Q: What does r2SCAN+U+rVV10 give for tetragonal Cl3 O1 W1 [P42/mnm, tetragonal]?
A: The antiferromagnetic ordering temperature is 10 K, the magnetic transition temperature (MFA) is 36 K, the Weiss temperature θW is 31 K, the width of the magnon spectrum is 35 meV, the maximum spin wave speed c_max is 1.3 km s⁻¹ and the slowest spin-wave velocity vsw is 0.86 km s⁻¹.

Task: estimate the r²SCAN result for Sr2HfIrO6 [Fm-3m].
Answer: Ir–O nearest-neighbor distance 1.98 Å, Hf–O nearest-neighbor distance 2.04 Å and Sr–O nearest-neighbor distance 2.85 Å

Task: estimate the r²SCAN result for La2Ag3Ga4Al [P-4m2].
Answer: K0 83 GPa

Q: What does r2SCAN+rVV10 give for orthorhombic H8 N3 Na1 [C2221, orthorhombic]?
A: The average Bader charge of Na is 0.88 e, the average Bader charge of N is -1.26 e and the average Bader charge of H is 0.36 e.

Task: estimate the r²SCAN result for orthorhombic Ga1 Mg6 Pt5 [Immm, orthorhombic].
Answer: L* value 84, a* value 0.00, b* coordinate in CIELAB colour space 6 and CIELAB chroma C* 6

Task: estimate the r2SCAN shifted to the HSE06 gap result for tetragonal ordered Ba0.25Sr0.75TiO3 [I4mm, tetragonal].
Answer: refractive index extrapolated to infinite wavelength 2.22, optical dielectric constant 4.93, RI at 589 nm 2.30, birefringence in the long-wavelength limit 0.025, 589 nm birefringence 0.037 and V-number 20

Q: What does r²SCAN give for orthorhombic Au1 O1 Sb1 Sc4 [Cmcm, orthorhombic]?
A: The mean Bader basin volume V_Bader of Sc is 11.8 Å^3, the mean Bader basin volume V_Bader of Au is 37.7 Å^3, the mean Bader basin volume V_Bader of Sb is 38.2 Å^3 and the mean Bader basin volume V_Bader of O is 12.2 Å^3.

Task: estimate the r²SCAN result for cubic Eu1 H6 K1 Mn1 [F-43m, cubic].
Answer: fully spin-polarised energy range at the top of the valence band 1.56 eV and opposite-spin CBM relative to the overall CBM 0.54 eV

Task: estimate the r²SCAN result for monoclinic Ca2 N4 Ta1 Ti1 [P2/m, monoclinic].
Answer: interband ε2 at 0.5 eV 1.0, interband ε2 at 0.75 eV 0.38, interband ε2 at 1 eV 0.23, interband ε2 at 1.25 eV 0.30, interband ε2 at 1.5 eV 0.67 and interband ε2 at 2 eV 0.60

Task: estimate the r2SCAN+U result for triclinic O3 V2 [P1, triclinic].
Answer: elastic modulus c44 82.0 GPa, elastic modulus c55 59.0 GPa, elastic modulus c66 92.0 GPa, elastic modulus c14 5.8 GPa, elastic modulus c15 -1.4 GPa and elastic modulus c16 3.4 GPa

Q: What does r2SCAN+U shifted to the HSE06 gap give for tetragonal La1 Mn1 O4 [I41/amd, tetragonal]?
A: The direct absorption onset at α = 1 μm⁻¹ is 3.22 eV, the theoretical energy difference ΔE (absorption onset minus band gap) is 0.12 eV, the direct absorption onset at α = 10 μm⁻¹ is 3.22 eV, the α at 589 nm (direct transitions only) is 0.00 per μm and the ideal PCE at 0.5 μm absorber thickness (direct transitions only) is 2.6 %.

Task: estimate the r²SCAN result for CaYPd5Si2 [P4/mmm].
Answer: interband ε2 at 0.5 eV 64, interband ε2 at 0.75 eV 43, interband ε2 at 1 eV 31, interband ε2 at 1.25 eV 29, interband ε2 at 1.5 eV 25 and interband ε2 at 2 eV 16